## reaction MoH2(EtCp)2* → MoH(EtCp)2* + H* on Mo(110) precovered with 9.1 CO per nm², A = 1.75 nm²
RPBE//rev-vdW-DF2 results
ETS − E(gas-phase reactant): 1.65 eV
transition-state energy relative to that on the clean surface, both referenced to the gas phase: 3.61 eV